Formula; Symmetry; Case; Theory; Magnetic moment [μB/atom]
TaNi₂Al; Fm-3m, cubic; keeping the HfNi₂Al lattice; LAK; 0.0